Computed values

Compound  Case  Functional  Remark  Maxwellian electron-impact ionization rate coefficient at Te = 2 eV [m³/s]  Maxwellian electron-impact ionization rate coefficient at Te = 3 eV [m³/s]  Maxwellian electron-impact ionization rate coefficient at Te = 5 eV [m³/s]  Maxwellian electron-impact ionization rate coefficient at Te = 10 eV [m³/s]
gaseous MoO2Cl2(AsH3)  name: (arsine)dichlorodioxomolybdenum  binary-encounter-Bethe (BEB) theory on G0W0 levels//ωB97X-D3(BJ)  not checked against measurements  3.2e-16  3.1e-15  2.3e-14  1.3e-13
gaseous SiH3(OMe)  name: methoxysilane  binary-encounter-Bethe (BEB) theory on G0W0 levels//ωB97X-D3(BJ)  not checked against measurements  1.2e-16  1.3e-15  9.8e-15  5.7e-14
gaseous HfCl3(OEt)  name: trichloro(ethoxo)hafnium  binary-encounter-Bethe (BEB) theory on G0W0 levels//ωB97X-D3(BJ)  not checked against measurements  3.3e-16  3.4e-15  2.6e-14  1.4e-13
gaseous Ta(OMe)5  name: pentamethoxotantalum  binary-encounter-Bethe (BEB) theory on G0W0 levels//ωB97X-D3(BJ)  not checked against measurements  6e-16  5.2e-15  3.5e-14  1.9e-13
gaseous LaH(vinyl)2  name: hydridodivinyllanthanum  binary-encounter-Bethe (BEB) theory on G0W0 levels//ωB97X-D3(BJ)  not checked against measurements  1.2e-15  7.5e-15  3.7e-14  1.6e-13
gaseous GaPhCl2  name: dichloro(phenyl)gallium  binary-encounter-Bethe (BEB) theory on G0W0 levels//ωB97X-D3(BJ)  not checked against measurements  5.6e-16  4.8e-15  3.1e-14  1.6e-13
gaseous NiS  name: nickel monosulfide  binary-encounter-Bethe (BEB) theory on G0W0 levels//ωB97X-D3(BJ)  not checked against measurements  4.7e-16  3e-15  1.5e-14  6.4e-14
gaseous GeCl(OMe)  name: chloro(methoxo)germanium  binary-encounter-Bethe (BEB) theory on G0W0 levels//ωB97X-D3(BJ)  not checked against measurements  2.7e-16  2.4e-15  1.6e-14  8.3e-14
gaseous Nb(OH)2  name: dihydroxoniobium  binary-encounter-Bethe (BEB) theory on G0W0 levels//ωB97X-D3(BJ)  not checked against measurements  1.1e-15  5.4e-15  2.4e-14  9.1e-14
gaseous In(OEt)  name: ethoxoindium  binary-encounter-Bethe (BEB) theory on G0W0 levels//ωB97X-D3(BJ)  not checked against measurements  4.8e-16  3.3e-15  1.9e-14  8.9e-14
gaseous HOCl  name: hypochlorous acid  binary-encounter-Bethe (BEB) theory on G0W0 levels//ωB97X-D3(BJ)  not checked against measurements  7.6e-17  7.5e-16  5.7e-15  3.3e-14
gaseous InMe2(NiPr2)  name: (diisopropylamido)dimethylindium  binary-encounter-Bethe (BEB) theory on G0W0 levels//ωB97X-D3(BJ)  not checked against measurements  1.1e-15  7.4e-15  4.5e-14  2.3e-13
gaseous Ru(allyl)Cl(CO)2  name: (allyl)dicarbonylchlororuthenium  binary-encounter-Bethe (BEB) theory on G0W0 levels//ωB97X-D3(BJ)  not checked against measurements  7.5e-16  5.5e-15  3.3e-14  1.6e-13
gaseous nBuSH  name: 1-butanethiol  binary-encounter-Bethe (BEB) theory on G0W0 levels//ωB97X-D3(BJ)  not checked against measurements  4.1e-16  3.3e-15  2.2e-14  1.1e-13
gaseous MoBr5  name: molybdenum pentabromide  binary-encounter-Bethe (BEB) theory on G0W0 levels//ωB97X-D3(BJ)  not checked against measurements  1e-15  8e-15  4.8e-14  2.2e-13
gaseous LaCl2(NiPr2)  name: dichloro(diisopropylamido)lanthanum  binary-encounter-Bethe (BEB) theory on Hartree-Fock orbitals with an ωB97M-V threshold  not checked against measurements  8e-16  5.9e-15  3.8e-14  2e-13
gaseous SnMe2(NH2)2  name: diamidodimethyltin  binary-encounter-Bethe (BEB) theory on G0W0 levels//ωB97X-D3(BJ)  not checked against measurements  4.9e-16  3.8e-15  2.4e-14  1.2e-13
gaseous SF2  name: sulfur difluoride  binary-encounter-Bethe (BEB) theory on G0W0 levels//ωB97X-D3(BJ)  not checked against measurements  8.9e-17  7.3e-16  5.1e-15  3e-14
gaseous HfCl(NMe2)3  name: chlorotris(dimethylamido)hafnium  binary-encounter-Bethe (BEB) theory on G0W0 levels//ωB97X-D3(BJ)  not checked against measurements  1.2e-15  8.5e-15  5e-14  2.5e-13
gaseous SbMe2(NHtBu)  name: (tert-butylamido)dimethylantimony  binary-encounter-Bethe (BEB) theory on Hartree-Fock orbitals with an ωB97M-V threshold  not checked against measurements  8.6e-16  5.8e-15  3.4e-14  1.7e-13